First-principles data

When MoCo₂B₄ (Immm) is calculated with RPBE (remark: not checked against measurements), the EPC constant λ is 0.175, the transport electron-phonon coupling constant λtr along a is 0.166, the transport electron-phonon coupling constant λtr along b is 0.205, the transport electron-phonon coupling constant λtr along c is 0.174 and the ω_log is 33.2 meV.